Calculated properties

| Formula | Case | Method | Remark | Result |
|---|---|---|---|---|
| Si(100)-(2×1):H with H–Si–Si–H dimers | C atom (in C5H12CuNO; bonded to 2 H, N and C) of the adsorbed product of the step Si-H* + Cu(dmap)2 → Si-Cu(dmap)* + Hdmap (dmap = 1-dimethylamino-2-propoxo), surface coverage 0.85 nm⁻² | r2SCAN+rVV10 | the product may have lower forms | minimum bond distance r_min(C–H) 1.09 angstrom; maximum C–H bond length 1.10 angstrom; interatomic distance between bonded C and N atoms 1.48 angstrom; C-C bond distance 1.53 angstrom; height along the surface normal, measured from the adsorbate-free slab's topmost heavy atom 3.7 angstrom |
| hydroxyl-covered (0001) face of alpha-Al2O3 bearing 15.3 bridged OH groups per square nanometre | C atom (in a molecule with no bond to the surface; bonded to 3 H and N; one of 2 alike) of intact adsorbed SiMe3(NMe2), surface coverage 0.73 nm⁻² | r2SCAN+rVV10 | - | minimum bond distance r_min(C–H) 1.09 angstrom; maximum C–H bond length 1.10 angstrom; interatomic distance between bonded C and N atoms 1.46 angstrom; height along the surface normal, measured from the adsorbate-free slab's topmost heavy atom 3.1 angstrom |
| bare monoclinic HfO2(-111) | C atom (in C2H6N; bonded to 3 H and N; one of 2 alike) of the adsorbed product of the step SiH(NMe2)3 → SiH(NMe2)2* + NMe2*, coverage 0.76 per nm² | r2SCAN+rVV10 | the product may have lower forms | minimum bond distance r_min(C–H) 1.08 angstrom; maximum C–H bond length 1.10 angstrom; interatomic distance between bonded C and N atoms 1.45 angstrom; height along the surface normal, measured from the adsorbate-free slab's topmost heavy atom 2.1 angstrom |
| hydroxylated α-cristobalite SiO2(101) (single silanols, 4.9 OH/nm²) | C atom (in C6H16HfN2O; bonded to 2 H, N and C; one of 2 alike) of the adsorbed product of the step O-Hf(NEtMe)3* + O → O-HfO(NEtMe)2* + NEtMe (earlier: Hf(NEtMe)4 binds at O-H and loses NEtMe as HNEtMe), surface coverage 0.61 nm⁻² | r2SCAN+rVV10 | the product may have lower forms | minimum bond distance r_min(C–H) 1.09 angstrom; maximum C–H bond length 1.10 angstrom; interatomic distance between bonded C and N atoms 1.45 angstrom; C-C bond distance 1.53 angstrom; height along the surface normal, measured from the adsorbate-free slab's topmost heavy atom 3.9 angstrom |
| β-Si3N4(0001) slab with 6.0 F and 6.0 NH per nm² on its surface | C atom (in C4H10Al; bonded to 2 H, C and Al; one of 2 alike) of reacted AlEt3 (split into C4H10AlF (with F from the slab, on F) and C2H5 (on Si)), surface coverage 0.67 nm⁻² | r2SCAN+rVV10 | other products may be lower | minimum bond distance r_min(C–H) 1.09 angstrom; maximum C–H bond length 1.10 angstrom; C-C bond distance 1.54 angstrom; interatomic distance between bonded C and Al atoms 1.95 angstrom; height along the surface normal, measured from the adsorbate-free slab's topmost heavy atom 2.5 angstrom |
| bare wurtzite ZnO(10-10) | C atom (in CH3; bonded to 3 H, and to Zn of the surface) of the adsorbed product of the step InMe3 → InMe2* + Me*, coverage 0.75 per nm² | r2SCAN+rVV10 | the product may have lower forms | minimum bond distance r_min(C–H) 1.09 angstrom; maximum C–H bond length 1.10 angstrom; C–Zn bond length to the surface 1.97 angstrom; height along the surface normal, measured from the adsorbate-free slab's topmost heavy atom 2.1 angstrom |